| Compound | System | Functional | Remark | ¹¹⁵In C_Q [MHz] |
|---|---|---|---|---|
| low-density amorphous InGaZnO$_{4}$ (5.24 g/cm³) | In atom (bonded to 5 O; 3.88 Å from the defect) at an O vacancy holding one H (charge +1; as H on metal; the missing O was bonded to 1 In, 1 Ga and 1 Zn; nearest metals Zn at 1.9 Å, In at 2.2 Å, Zn at 2.7 Å, Ga at 2.9 Å and In at 3.2 Å) | HSE06 on r2SCAN geometries | such values missed their lab check, which had only other elements; a learned potential made the glass | 372 |